glassy GeO2, one H2O molecule, at one cell's bottleneck, in a ring of 11 Ge and 11 O atoms, centred 2.18 Å from the nearest atom of the undisturbed glass, closest contact H to O 1.89 Å by r²SCAN on r²SCAN+rVV10 geometries (remark: not checked against measurements; a learned potential made the glass) → barrier to permeation (highest point of the easiest path through the glass, relative to the free gas) -0.03 eV, barrier to diffusion (highest point of the easiest path through the glass, relative to the lowest site) 0.72 eV